Computed values

Li2Ba4SrGa2P4H2S2 (Pc); DFT (r2SCAN); volumetric mass density: 3.93 g/cm^3; energy above the convex hull of competing phases: 42 meV atom⁻¹; cohesion energy: 3.74 eV per atom
NOP2F11 (#1); r2SCAN+rVV10; volumetric mass density: 2.61 g/cm^3; energy above the convex hull of competing phases: 14 meV atom⁻¹; cohesion energy: 4.02 eV per atom
Pt3Rb4S5 (#161); hybrid DFT (HSE06); computed VBM–CBM gap: 2.7 eV
ScAsO4 (Cmcm); DFT (r2SCAN); net magnetic moment μ: 0.0 μ_B/atom
low-temperature argyrodite Cu8GeS6; DFT (r2SCAN); net magnetic moment μ: 0.0 μ_B/atom
V3Nb6O11 (#5); r2SCAN+U; site magnetic moment (max.): 2.15 Bohr magnetons; saturation magnetisation μ_0M_s: 0.00 T; energy gain of the FM state over the most stable alternative spin configuration: -164 meV per magnetic atom
TlCuThTe3 (Pnma), temperature: 300; Boltzmann equation in the hybrid HSE06; direction-averaged lattice thermal conductivity κ_lat at 300 K from the HSE06 phonon BTE: 0.55 W/(m·K); HSE06-BTE phonon thermal conductivity at 300 K, minimised over all directions: 0.51 W/(m·K); max/min LTC anisotropy at 300 K (DFT-HSE06 + BTE): 1.26; average phonon linewidth-to-frequency ratio at 300 K from the Boltzmann transport equation with HSE06: 6.20 %; wave-like tunneling fraction of κL at 300 K from the Boltzmann transport equation with HSE06: 24.40 %
skutterudite Os4PrP12; DFT (r2SCAN); volumetric mass density: 7.94 g/cm^3; energy above the convex hull of competing phases: 11 meV atom⁻¹; DOS(EF): 0.28 per eV per atom